First-principles data

Within PBEsol, N-site P (P$_{N}$) (site 6 of 6) in Hf$_2$ZrTa$_3$N$_6$ (P3m1, trigonal) (1 out of 24) is found to have a density of states within about 0.4 eV of the Fermi energy of 0.298 states/eV per atom.

Within LAK, neutral antisite Al on the Pt sublattice (Al$_{Pt}$) in CaF2-type platinum dialuminide (48-atom host supercell) is found to have a density of states within about 0.4 eV of the Fermi energy of 0.351 states/eV per atom.

Within optB88-vdW, fcc yttrium is found to have a density of states within about 0.4 eV of the Fermi energy of 1.587 states/eV per atom.

The neutral O vacancy (Vac$_{O}$) (2-fold site) in PbVO$_3$ (P4mm, tetragonal) (30-atom host supercell) was studied in r²SCAN, where its density of states within about 0.4 eV of the Fermi energy equals 0.207 states/eV per atom, its spin polarization P close to the Fermi level equals 89.00 %, its net spin magnetic moment per cell equals 6 μB and its largest local magnetic moment (spin contribution) equals 0.848 μB.